Computed values

| Crystal | Symmetry | Functional | Heat of formation [eV/atom] |
|---|---|---|---|
| monoclinic CuNaSbTe3 | P2_1/m | r2SCAN+rVV10 | -0.33 |
| orthorhombic Al5Pd2La | Immm | r2SCAN meta-GGA | -0.76 |